DFT results

zinc-blende ZnS [F-43m], H(i) defect, charge -1, atom: S with 4 Zn at 2.31 to 2.67 Å, 4.5 Å from the defect / r2SCAN ΔSCF (remark: such values missed their lab check, which had only other elements) / ΔE_B(S 2p) relative to the perfect crystal -0.68 eV / initial-state S 2p binding-energy shift with respect to the pristine crystal -0.63 eV / final-state term of the S 2p CLS (referenced to the defect-free bulk) -0.05 eV
amorphous HfO2/monolayer MoS2 stack, S atom (bonded to 3 Mo at 2.39 to 2.40 Å; 2.9 Å from the defect's centre; 1.5 Å into the monolayer MoS2 from the interface) at an O vacancy (charge +2; 1.1 Å into the amorphous HfO2 from the interface) in a stack / r2SCAN ΔSCF on HSE06+D3(BJ) geometries (remark: atoms' shifts narrowly missed their lab check; one small model of the interface; the defect has rebonded away from its first site) / S 2p binding energy shift with respect to the same atom without the defect 0.29 eV